HSE06 with spin-orbit coupling gives ZrY₃O₆ (No. 148) a ΔE_valley (VBM, HSE06) of 0.000 meV, a Rashba contribution to the spin texture at the conduction band edge (HSE06) of 0.00 % and a HSE06 Rashba fraction of the VBM spin texture of 0.00 %.